At the r2SCAN meta-GGA level, Na$_{2}$HfSi$_{2}$O$_{7}$ (P$\bar{1}$, #2) shows a shear modulus of 39 GPa and a Young's modulus of 97 GPa.
According to r2SCAN meta-GGA, Mn6N (C2/m) has a largest atomic moment of 3.29 μB, a magnetisation of 0.00 T, a size of the spin polarisation at Fermi level of 0.00 % and a lead of parallel spins over the best other order of -206 meV per magnetic atom.